[r²SCAN] Zr₄SnSbN₂ (space group P-6m2): 400–700 nm absorption cross section per volume of a sphere in water in the small-particle limit = 15 μm²/μm³, 700–1350 nm absorption cross section per volume of a sphere in water in the small-particle limit = 5.5 μm²/μm³
[r²SCAN] ZrAu2Zn8 (space group Immm): 400–700 nm absorption cross section per volume of a sphere in water in the small-particle limit = 11 μm²/μm³, 700–1350 nm absorption cross section per volume of a sphere in water in the small-particle limit = 3.5 μm²/μm³